Calculated properties

* amorphous indium zinc oxide with an atomic In:Zn ratio of 1:3, Zn atom (bonded to 4 O; 3.55 Å from the defect) at interstitial H (charge -1; as a hydroxyl; nearest metals Zn at 2.3 Å, Zn at 2.4 Å, Zn at 2.4 Å, In at 2.7 Å and Zn at 2.8 Å): HSE06 on r2SCAN geometries (remark: such values missed their lab check; a learned potential made the glass; it may ionize in a larger cell; metals trap two of the electrons, and in HSE06 such forms are almost never as stable as charge +1; includes a lasting rearrangement of the glass) ⁶⁷Zn quadrupolar coupling constant C_Q -23.0 MHz
* amorphous indium zinc oxide with an atomic In:Zn ratio of 1:5, Zn atom (bonded to 3 O; to 4 O without the defect; 2.29 Å from the defect) at an O vacancy holding two H (charge 0; as two H on metals; the missing O was bonded to 4 Zn; nearest metals Zn at 1.7 Å, Zn at 2.0 Å, Zn at 2.1 Å, Zn at 2.6 Å and In at 3.1 Å): LAK on r2SCAN geometries (remark: such values missed their lab check; a learned potential made the glass) ⁶⁷Zn quadrupolar coupling constant C_Q 50.0 MHz
* amorphous Ga-Zn oxide (Ga:Zn = 1:2), Zn atom (bonded to 4 O; 3.74 Å from the defect) at an O vacancy with one H 2.4 Å away (charge -1; as H on metal; the missing O was bonded to 1 Ga and 3 Zn; the metals nearest to the vacant site are Zn at 1.6 Å, Ga at 1.8 Å, Zn at 2.0 Å, Zn at 2.5 Å and Zn at 3.5 Å): HSE06 on r2SCAN geometries (remark: such values missed their lab check; a learned potential made the glass; metals trap two of the electrons, and in HSE06 such forms are almost never as stable as charge +1) ⁶⁷Zn quadrupolar coupling constant C_Q 24.8 MHz